{"compound": "Te5Se", "space_group": "C2", "method": "PBE+D3(BJ)", "mean Te–neighbor distance (2 nearest neighbors) [Å]": 2.868, "mean Se–neighbor distance (2 nearest neighbors) [Å]": 2.704}
{"compound": "monoclinic Bi1 Ge2 Sb1 Se3 Te2", "space_group": "Cm, #8", "method": "DFT (PBE)", "mean Te–neighbor distance (2 nearest neighbors) [Å]": 2.930, "mean Se–neighbor distance (2 nearest neighbors) [Å]": 2.751}
{"compound": "monoclinic Se1 Te11", "space_group": "C2, #5", "method": "PBE+D3(BJ)", "mean Te–neighbor distance (2 nearest neighbors) [Å]": 2.886, "mean Se–neighbor distance (2 nearest neighbors) [Å]": 2.710}
{"compound": "monoclinic Bi1 S1 Sb3 Se3 Te2", "space_group": "Cm, #8", "method": "PBE+D3(BJ)", "mean Te–neighbor distance (2 nearest neighbors) [Å]": 2.937, "mean Se–neighbor distance (2 nearest neighbors) [Å]": 2.799}